Computed values

Si4C3Sn in R3m
functional: PBEsol
Debye temperature derived from elastic moduli: 604.1 K